First-principles data

With GFN1-xTB (tight binding), we obtain for ordered Si0.5Ge0.5 [P63mc, hexagonal] (ε_biax = -4.5% in the (0001) plane) an atomic volume of 22 Å³ per atom.